When Ba3GaSb3 [Cmce] is calculated with DFT (r2SCAN), the r2SCAN gap without the coupling is 0.44 eV.
We ran DFT (r2SCAN) on Ni7AlP2 [I4/mmm] and found that its bulk modulus is 203 GPa.
We ran r2SCAN shifted to the HSE06 gap on Sr3Tc2O7 [I4/mmm] and found that its refractive index at long wavelengths is 2.33, its electronic permittivity is 5.43, its refractive index at 589 nm is 2.50, its birefringence at long wavelengths is 0.117, its birefringence at 589 nm is 0.193 and its Abbe number is 8.6.
We ran DFT (r2SCAN) on BiCd3GaO6 [R3m] and found that its energy above hull is 100 meV/atom, its cohesive energy is 3.67 eV/atom, its density is 7.13 g/cm³ and its formation energy with spin-orbit coupling is -1.313 eV/atom.